Simulation summary

| compound | symmetry | method | result |
|---|---|---|---|
| Cu2PbSTeSe | P2_1 | PET-MAD-S 1.6 (machine-learned potential) | shear modulus (VRH average) 7.97 GPa; VRH Young's modulus 22.78 GPa; VRH Poisson's ratio 0.429; longitudinal wave velocity of the polycrystalline aggregate 3.185 km/s; isotropic aggregate V_S 1.126 km/s; elastic Debye temperature θ_D 129.9 K |
| YCuSe2 | C2/m | MACE-MPA-0 (machine-learned potential) | shear modulus (VRH average) 26.39 GPa; VRH Young's modulus 67.05 GPa; VRH Poisson's ratio 0.270; longitudinal wave velocity of the polycrystalline aggregate 3.926 km/s; isotropic aggregate V_S 2.203 km/s; elastic Debye temperature θ_D 254.1 K |
| ordered Ti0.25Hf0.75S1.25Se0.75 | P3m1 | r2SCAN+rVV10 | shear modulus (VRH average) 22.60 GPa; VRH Young's modulus 56.24 GPa; c11 137.0 GPa; c12 28.54 GPa; c13 9.07 GPa |
| monoclinic AlGaO3 | C2/m | PET-OMAD-S (machine-learned potential) | shear modulus (VRH average) 84.68 GPa; VRH Young's modulus 218.3 GPa; maximum phonon frequency at Γ (simulation cell) 773.4 cm-1; mixing energy relative to Ga2O3 and Al2O3 in the C2/m structure 24.49 meV per atom; VRH Poisson's ratio 0.289; longitudinal wave velocity of the polycrystalline aggregate 7.739 km/s |
| SrPdF6 | Fm-3m | DFT-LDA | shear modulus (VRH average) 20.18 GPa; VRH Young's modulus 54.54 GPa; c11 161.2 GPa; c12 10.88 GPa; c44 4.69 GPa |
| Cd6MgSe3Te4 | R3m | DFT (PBEsol) | shear modulus (VRH average) 14.18 GPa; VRH Young's modulus 38.42 GPa; c11 67.07 GPa; c12 34.25 GPa; c13 30.84 GPa |
| ordered BaGa0.5Al0.5 | R3m | DFT (PBEsol) | shear modulus (VRH average) 9.30 GPa; VRH Young's modulus 23.88 GPa; c11 55.72 GPa; c12 13.29 GPa; c13 3.38 GPa; c33 27.53 GPa |
| AgCu2AsSe4 | Pmn2_1 | MACE-MPA-0 (machine-learned potential) | shear modulus (VRH average) 14.10 GPa; VRH Young's modulus 38.60 GPa; VRH Poisson's ratio 0.368; longitudinal wave velocity of the polycrystalline aggregate 3.510 km/s; isotropic aggregate V_S 1.603 km/s; elastic Debye temperature θ_D 187.3 K |
| NbPt3 | I4/mmm | PET-OMat-S (machine-learned potential) | shear modulus (VRH average) 98.41 GPa; VRH Young's modulus 260.5 GPa; c11 330.3 GPa; c12 201.0 GPa; c13 203.0 GPa; c33 341.0 GPa |
| CsTlCuAgBr3Cl | P1 | PET-MAD-S 1.6 (machine-learned potential) | shear modulus (VRH average) 4.20 GPa; VRH Young's modulus 11.10 GPa; maximum phonon frequency at Γ (simulation cell) 368.3 cm-1; mixing energy relative to CsTlCu2Br3Cl and CsTlAg2Br3Cl in the P1 structure -1.382 meV per atom; VRH Poisson's ratio 0.323; longitudinal wave velocity of the polycrystalline aggregate 1.845 km/s |
| TiNb2RuN2 | Imm2 | SevenNet-0 (machine-learned potential) | shear modulus (VRH average) 73.48 GPa; VRH Young's modulus 198.5 GPa; VRH Poisson's ratio 0.350; longitudinal wave velocity of the polycrystalline aggregate 6.411 km/s; isotropic aggregate V_S 3.076 km/s; elastic Debye temperature θ_D 438.7 K |
| BaAl2Se2Te2 | Cccm | PET-OMAD-S (machine-learned potential) | shear modulus (VRH average) 13.10 GPa; VRH Young's modulus 33.34 GPa; VRH Poisson's ratio 0.272; longitudinal wave velocity of the polycrystalline aggregate 3.030 km/s; isotropic aggregate V_S 1.696 km/s; elastic Debye temperature θ_D 178.0 K |